MgRu4Sn3 [I4/mmm]
functional: r2SCAN meta-GGA
ε$_2$^inter(0.5 eV): 14
ε$_2$^inter(0.75 eV): 4.5
ε$_2$^inter(1 eV): 3.0
ε$_2$^inter(1.25 eV): 4.2
ε$_2$^inter(1.5 eV): 6.7
ε$_2$^inter(2 eV): 16

CaScPd [P4/nmm]
functional: r2SCAN meta-GGA
ε$_2$^inter(0.5 eV): 34
ε$_2$^inter(0.75 eV): 27
ε$_2$^inter(1 eV): 21
ε$_2$^inter(1.25 eV): 24
ε$_2$^inter(1.5 eV): 22
ε$_2$^inter(2 eV): 12

Ca$_7$Mg [Fm-3m, No. 225]
functional: r2SCAN meta-GGA
ε$_2$^inter(0.5 eV): 42
ε$_2$^inter(0.75 eV): 19
ε$_2$^inter(1 eV): 19
ε$_2$^inter(1.25 eV): 14
ε$_2$^inter(1.5 eV): 10
ε$_2$^inter(2 eV): 4.0

Y$_2$PtIn$_3$ [Pmm2, No. 25]
functional: r2SCAN meta-GGA
ε$_2$^inter(3 eV): 12
ε$_2$^inter(5 eV): 7.5

Rb$_2$HgPtBr$_6$ [Fm-3m, No. 225]
functional: r2SCAN+rVV10
ε$_2$^inter(3 eV): 1.9
ε$_2$^inter(5 eV): 1.3

SrAu$_6$Ge$_2$ [P4/mmm, No. 123]
functional: r2SCAN meta-GGA
ε$_2$^inter(3 eV): 12
ε$_2$^inter(5 eV): 5.0

TiGeAs [P4/nmm, No. 129]
functional: r2SCAN meta-GGA
ε$_2$^inter(0.5 eV): 20
ε$_2$^inter(0.75 eV): 20
ε$_2$^inter(1 eV): 17
ε$_2$^inter(1.25 eV): 15
ε$_2$^inter(1.5 eV): 13
ε$_2$^inter(2 eV): 19

La3PtCu3 [Imm2]
functional: r2SCAN meta-GGA
ε$_2$^inter(3 eV): 10
ε$_2$^inter(5 eV): 5.5

FeRhPdCu [F-43m, No. 216]
functional: r2SCAN meta-GGA
ε$_2$^inter(3 eV): 16
ε$_2$^inter(5 eV): 6.3

YbPt2Si2 [I4/mmm]
functional: r2SCAN meta-GGA
ε$_2$^inter(0.5 eV): 81
ε$_2$^inter(0.75 eV): 46
ε$_2$^inter(1 eV): 35
ε$_2$^inter(1.25 eV): 27
ε$_2$^inter(1.5 eV): 20
ε$_2$^inter(2 eV): 12

Nb2Zn2Al [Cmmm]
functional: r2SCAN meta-GGA
ε$_2$^inter(3 eV): 14
ε$_2$^inter(5 eV): 11

Sc3Cu2Al4 [C2/m]
functional: r2SCAN meta-GGA
ε$_2$^inter(3 eV): 10
ε$_2$^inter(5 eV): 11

Sc$_5$Sb$_4$Te [I4/m, No. 87]
functional: r2SCAN+rVV10
ε$_2$^inter(3 eV): 13
ε$_2$^inter(5 eV): 7.1

SrCa2MgNi [P4/mmm]
functional: r2SCAN meta-GGA
ε$_2$^inter(0.5 eV): 42
ε$_2$^inter(0.75 eV): 37
ε$_2$^inter(1 eV): 25
ε$_2$^inter(1.25 eV): 19
ε$_2$^inter(1.5 eV): 14
ε$_2$^inter(2 eV): 10

Ca$_5$YAg$_6$ [Cmmm, No. 65]
functional: r2SCAN meta-GGA
ε$_2$^inter(3 eV): 4.2
ε$_2$^inter(5 eV): 3.0

Ca$_3$Bi$_2$O [Cmcm, No. 63]
functional: r2SCAN+rVV10
ε$_2$^inter(3 eV): 7.3
ε$_2$^inter(5 eV): 7.2

Hf$_4$PtGa$_3$ [Pmm2, No. 25]
functional: r2SCAN meta-GGA
ε$_2$^inter(3 eV): 11
ε$_2$^inter(5 eV): 10

Ta$_2$Ru$_5$GaB$_2$ [P4/mbm, No. 127]
functional: r2SCAN meta-GGA
ε$_2$^inter(3 eV): 23
ε$_2$^inter(5 eV): 15

CsCl-type YAl
functional: r2SCAN meta-GGA
ε$_2$^inter(0.5 eV): 2.0
ε$_2$^inter(0.75 eV): 8.2
ε$_2$^inter(1 eV): 13
ε$_2$^inter(1.25 eV): 27
ε$_2$^inter(1.5 eV): 45
ε$_2$^inter(2 eV): 31

Sc$_3$Cu$_2$Zn$_4$ [C2/m, No. 12]
functional: r2SCAN meta-GGA
ε$_2$^inter(0.5 eV): 98
ε$_2$^inter(0.75 eV): 61
ε$_2$^inter(1 eV): 33
ε$_2$^inter(1.25 eV): 23
ε$_2$^inter(1.5 eV): 19
ε$_2$^inter(2 eV): 11

BaV$_2$P$_2$ [I4/mmm, No. 139]
functional: r2SCAN meta-GGA
ε$_2$^inter(3 eV): 9.5
ε$_2$^inter(5 eV): 8.6

PtAu$_5$ [Cmmm, No. 65]
functional: r2SCAN meta-GGA
ε$_2$^inter(0.5 eV): 26
ε$_2$^inter(0.75 eV): 55
ε$_2$^inter(1 eV): 22
ε$_2$^inter(1.25 eV): 16
ε$_2$^inter(1.5 eV): 16
ε$_2$^inter(2 eV): 14

Sc5RhIr4 [P4/mmm]
functional: r2SCAN meta-GGA
ε$_2$^inter(0.5 eV): 89
ε$_2$^inter(0.75 eV): 83
ε$_2$^inter(1 eV): 67
ε$_2$^inter(1.25 eV): 39
ε$_2$^inter(1.5 eV): 24
ε$_2$^inter(2 eV): 11

Hf$_4$AgAuN$_2$ [Amm2, No. 38]
functional: r2SCAN meta-GGA
ε$_2$^inter(3 eV): 10
ε$_2$^inter(5 eV): 6.6

TaCr$_3$Ga$_2$C$_2$ [P3m1, No. 156]
functional: r2SCAN meta-GGA
ε$_2$^inter(3 eV): 15
ε$_2$^inter(5 eV): 14

Ba$_2$ScHfS$_6$ [Fm-3m, No. 225]
functional: r2SCAN+rVV10
ε$_2$^inter(3 eV): 4.9
ε$_2$^inter(5 eV): 4.7

V$_3$Ir$_4$Al$_8$ [Pm-3m, No. 221]
functional: r2SCAN meta-GGA
ε$_2$^inter(0.5 eV): 66
ε$_2$^inter(0.75 eV): 26
ε$_2$^inter(1 eV): 19
ε$_2$^inter(1.25 eV): 24
ε$_2$^inter(1.5 eV): 22
ε$_2$^inter(2 eV): 12

Sr$_2$AgAl$_4$Ge$_3$ [P-4m2, No. 115]
functional: r2SCAN meta-GGA
ε$_2$^inter(0.5 eV): 75
ε$_2$^inter(0.75 eV): 30
ε$_2$^inter(1 eV): 21
ε$_2$^inter(1.25 eV): 19
ε$_2$^inter(1.5 eV): 24
ε$_2$^inter(2 eV): 17

Sr$_3$Pt$_2$Ge$_2$ [Immm, No. 71]
functional: r2SCAN meta-GGA
ε$_2$^inter(0.5 eV): 52
ε$_2$^inter(0.75 eV): 37
ε$_2$^inter(1 eV): 28
ε$_2$^inter(1.25 eV): 26
ε$_2$^inter(1.5 eV): 16
ε$_2$^inter(2 eV): 14

Y$_2$Ni$_2$Si [C2/c, No. 15]
functional: r2SCAN meta-GGA
ε$_2$^inter(0.5 eV): 82
ε$_2$^inter(0.75 eV): 49
ε$_2$^inter(1 eV): 31
ε$_2$^inter(1.25 eV): 25
ε$_2$^inter(1.5 eV): 25
ε$_2$^inter(2 eV): 17

La$_4$IrGa$_3$ [Pmm2, No. 25]
functional: r2SCAN meta-GGA
ε$_2$^inter(3 eV): 12
ε$_2$^inter(5 eV): 7.6

MgPdPtZn [I-4m2, No. 119]
functional: r2SCAN meta-GGA
ε$_2$^inter(0.5 eV): 18
ε$_2$^inter(0.75 eV): 33
ε$_2$^inter(1 eV): 27
ε$_2$^inter(1.25 eV): 20
ε$_2$^inter(1.5 eV): 16
ε$_2$^inter(2 eV): 13